Calculated properties

Within r²SCAN, the CePt4In (100) surface (#216) (terminated by a half-occupied layer of Ce, with 2 Pt beneath) is found to have a half the trace of the surface stress tensor (tensile positive) of 2.6 N/m.
Within r²SCAN, the (11-20) surface of InMo6S8 (R-3) (ending in S over S) is found to have a half the trace of the surface stress tensor (tensile positive) of 0.7 N/m.
The (010) surface of Y5ZrN6 (C2/m) (ending in Y2N2 over YZrN2) was studied in r²SCAN, where its half the trace of the surface stress tensor (tensile positive) equals 0.5 N/m.
Within r²SCAN, the Ba2SrRuO6 (100) surface (#87) (O-terminated, with O and Ba2SrRuO2 beneath) is found to have a half the trace of the surface stress tensor (tensile positive) of 0.6 N/m.